Task: estimate the transition-state theory on HSE06-D3(BJ)//r2SCAN+rVV10 result for the reaction O-[C4H12NSi]* + MoO2Br2 → O-MoOBr2(O[C4H12NSi])* at a full inhibitor layer of bis(dimethylamino)dimethylsilane (bound by SiMe2(NMe2)2 + H* → SiC4H12N* + C2H7N; 2.1 per nm²) on a-SiO2 with a surface OH coverage of 4.1 per nm² (1.45 nm² slab cell, gas phase at 10 Pa) (remark: not checked against measurements; one patch of a glass that a learned potential made; the product can fall back, so it assumes a further step that takes 1 s; the slab has a lower form; with estimated vibrations).
Answer: log10(net TOF / s⁻¹) at 250 °C, without competing reactions -11.5, log10(net TOF / s⁻¹) at 400 °C, without competing reactions -12.2 and log10(net TOF / s⁻¹) at 550 °C, without competing reactions -12.5

Task: estimate the transition-state theory on r2SCAN+rVV10 result for the reaction Hf(NMe2)4 → C8H23HfN4* + H* (by C-H scission; Hf(NMe2)4 = tetrakis(dimethylamido)hafnium) at a full inhibitor layer of thiophene (bound by thiophene → C4H4S*; 2.7 per nm²), less one molecule per cell, on clean W(110) (1.48 nm² slab cell, gas phase at 10 Pa) (remark: not checked against measurements; assumes that the H is carried off; with estimated vibrations).
Answer: log10(net TOF / s⁻¹) at 150 °C, without competing reactions 0.0, log10(net TOF / s⁻¹) at 250 °C, without competing reactions -1.3 and log10(net TOF / s⁻¹) at 350 °C, without competing reactions -2.1

Task: estimate the transition-state theory on optB88-vdW//r2SCAN+rVV10 result for the reaction N-H* + Hf(NO3)4 → N-Hf(NO3)3* + HNO3 at a full inhibitor layer of acetic acid (bound by AcOH + NH2* → C2H3O2* + NH3; 4.3 per nm²) on a-Si3N4 surface bearing 4.3 NH2 groups and 4.3 NH groups per nm² (1.16 nm² slab cell, gas phase at 10 Pa) (remark: not checked against measurements; from a constrained structure, not a true saddle; its edge-sharing tetrahedra may be unusually reactive; one patch of a glass that a learned potential made; the slab has a lower form; with estimated vibrations).
Answer: log10(net TOF / s⁻¹) at 150 °C, without competing reactions -8.8, log10(net TOF / s⁻¹) at 250 °C, without competing reactions -7.7 and log10(net TOF / s⁻¹) at 350 °C, without competing reactions -7.1

Q: What does transition-state theory on rev-vdW-DF2//r2SCAN+rVV10 give for the reaction Ru(chd)(CO)3 → Ru(chd)(CO)2* + CO* (Ru(chd)(CO)3 = tricarbonyl(1,3-cyclohexadiene)ruthenium) at a full inhibitor layer of trimethoxy(propyl)silane (bound by Si(nPr)(OMe)3 → SiC6H15O3* + ½ H2; 1.9 per nm²), less one molecule per cell, on clean Ru(0001) (1.57 nm² slab cell, gas phase at 10 Pa) (remark: not checked against measurements; an unconfirmed saddle; with estimated vibrations)?
A: The log10(net TOF / s⁻¹) at 150 °C, without competing reactions is 4.2, the log10(net TOF / s⁻¹) at 250 °C, without competing reactions is 4.2 and the log10(net TOF / s⁻¹) at 350 °C, without competing reactions is 4.1.

Task: estimate the transition-state theory on ωB97M-V//r2SCAN+rVV10 result for the reaction AlMe3 → AlMe2* + Me* (AlMe3 = trimethylaluminium) at a full inhibitor layer of aniline (bound by aniline + OH* → C6H6N* + H2O; 4.5 per nm²) on a-Al2O3 with a surface OH coverage of 7.2 per nm² (1.11 nm² slab cell, gas phase at 10 Pa) (remark: not checked against measurements; from a constrained structure, not a true saddle; in the adsorbed product the ligand only bridges to the surface; one patch of a glass that a learned potential made; the product can fall back, so it assumes a further step that takes 1 s; the slab has a lower form; with estimated vibrations).
Answer: log10(net TOF / s⁻¹) at 150 °C, without competing reactions -29.6, log10(net TOF / s⁻¹) at 250 °C, without competing reactions -26.9 and log10(net TOF / s⁻¹) at 350 °C, without competing reactions -25.1

Task: estimate the transition-state theory on optB88-vdW//r2SCAN+rVV10 result for the reaction [C4H9S]* + Ru(C6H6)(chd) → [C4H9S]Ru(C6H6)* + chd (Ru(C6H6)(chd) = (benzene)(1,3-cyclohexadiene)ruthenium) at a full inhibitor layer of butanethiol (bound by BuSH → C4H9S* + ½ H2; 5.6 per nm²) on pristine TiN(100) (1.78 nm² slab cell, gas phase at 10 Pa) (remark: not checked against measurements; from a constrained structure, not a true saddle; its electronic state is in doubt; the final products' energy is unknown; the reference layer relaxed to a lower form; with estimated vibrations).
Answer: log10(net TOF / s⁻¹) at 150 °C, without competing reactions -62.3, log10(net TOF / s⁻¹) at 250 °C, without competing reactions -50.6 and log10(net TOF / s⁻¹) at 350 °C, without competing reactions -42.6

Task: estimate the transition-state theory on rev-vdW-DF2//r2SCAN+rVV10 result for the reaction Ru(EtCp)2 → C14H17Ru* + H* (by C-H scission; Ru(EtCp)2 = bis(ethylcyclopentadienyl)ruthenium) at a full inhibitor layer of hexanethiol (bound by HexSH → C6H13S* + ½ H2; 6.1 per nm²), less one molecule per cell, on clean Cu(111) (1.48 nm² slab cell, gas phase at 10 Pa) (remark: not checked against measurements; a higher saddle may lie on the way; an unconfirmed saddle; assumes that the H is carried off; the inhibitors move aside, over an unknown barrier; with estimated vibrations).
Answer: log10(net TOF / s⁻¹) at 150 °C, without competing reactions -30.7, log10(net TOF / s⁻¹) at 250 °C, without competing reactions -25.0 and log10(net TOF / s⁻¹) at 350 °C, without competing reactions -21.0

Q: What does transition-state theory on rev-vdW-DF2//r2SCAN+rVV10 give for the reaction Hf(NMe2)4 → HfC8H24N4(H)* (in which the surface's O-H bond parts, with what it took from the surface in brackets; Hf(NMe2)4 = tetrakis(dimethylamido)hafnium) at a full inhibitor layer of butylamine (bound by BuNH2 + OH* → C4H10N* + H2O; 4.2 per nm²), less one molecule per cell, on amorphous HfO2 with 6.7 OH per nm² (1.19 nm² cell, gas at 10 Pa) (remark: not checked against measurements; from a constrained structure, not a true saddle; one patch of a glass that a learned potential made; the product can fall back, so it assumes a further step that takes 1 s; the top may be a constrained point on the way into the layer; with estimated vibrations)?
A: The log10(net TOF / s⁻¹) at 150 °C, without competing reactions is -15.4, the log10(net TOF / s⁻¹) at 250 °C, without competing reactions is -16.4 and the log10(net TOF / s⁻¹) at 350 °C, without competing reactions is -17.1.

Q: What does transition-state theory on r2SCAN+rVV10 give for the reaction [C2H5O]* + Hf(NMe2)4 → NMe2* + [C2H5O]Hf(NMe2)3 (Hf(NMe2)4 = tetrakis(dimethylamido)hafnium) at a full inhibitor layer of ethanol (bound by EtOH → C2H5O* + ½ H2; 5.9 per nm²) on clean Mo(110) (1.54 nm² slab cell, gas phase at 10 Pa) (remark: not checked against measurements; an unconfirmed saddle; the separated products may be too high; with estimated vibrations)?
A: The log10(net TOF / s⁻¹) at 150 °C, without competing reactions is -22.5, the log10(net TOF / s⁻¹) at 250 °C, without competing reactions is -19.4 and the log10(net TOF / s⁻¹) at 350 °C, without competing reactions is -17.2.

Q: What does transition-state theory on r2SCAN+rVV10 give for the reaction Ru(EtCp)2 → C14H17Ru* + H* (by C-H scission, and then H2O leaves to the gas; Ru(EtCp)2 = bis(ethylcyclopentadienyl)ruthenium) at a full inhibitor layer of acetylacetone (enol) (bound by Hacac + OH* → C5H7O2* + H2O; 2.8 per nm²), less one molecule per cell, on native copper oxide modeled as Cu2O(100) with 5.6 bridging OH nm⁻² (1.43 nm² slab cell, gas phase at 10 Pa) (remark: not checked against measurements; with estimated vibrations)?
A: The log10(net TOF / s⁻¹) at 150 °C, without competing reactions is -8.0, the log10(net TOF / s⁻¹) at 250 °C, without competing reactions is -6.6 and the log10(net TOF / s⁻¹) at 350 °C, without competing reactions is -5.7.

Task: estimate the transition-state theory on optB88-vdW//r2SCAN+rVV10 result for the reaction Mo(PhEt)2 → Mo(PhEt)* + PhEt (Mo(PhEt)2 = bis(ethylbenzene)molybdenum) on AlN(0001) with a mixed 3:1 NH2:NH3 termination, one group on every top Al atom (1.00 nm² slab cell, gas phase at 10 Pa) (remark: r2SCAN+rVV10 missed its lab check on sticking probabilities; a lower path may exist; a structure isn't fully relaxed; from a constrained structure, not a true saddle; the polar slab has an unscreened field; with estimated vibrations).
Answer: log10(net TOF / s⁻¹) at 150 °C, without competing reactions -7.9, log10(net TOF / s⁻¹) at 250 °C, without competing reactions -7.0, log10(net TOF / s⁻¹) at 350 °C, without competing reactions -6.3 and log10(net TOF / s⁻¹) at 450 °C, without competing reactions -5.8

Task: estimate the transition-state theory on HSE06-D3(BJ)//r2SCAN+rVV10 result for the reaction Si-H* + MoO2Cl2 → Si-Cl* + MoHO2Cl at a full inhibitor layer of butylphosphonic acid (bound by BuPO3H2 + H* → PC4H10O3* + H2; 5.1 per nm²), less one molecule per cell, on Si(100)-(2×1), with one H on each dimer atom (1.18 nm² cell, gas at 10 Pa) (remark: not checked against measurements; from a constrained structure, not a true saddle; with estimated vibrations).
Answer: log10(net TOF / s⁻¹) at 250 °C, without competing reactions -5.3, log10(net TOF / s⁻¹) at 400 °C, without competing reactions -4.2 and log10(net TOF / s⁻¹) at 550 °C, without competing reactions -3.5